Computed values

1. CsIn4I5 (R-3m): WC (remark: without LO-TO splitting) maximum zone-center phonon frequency (no LO-TO splitting) 101 1/cm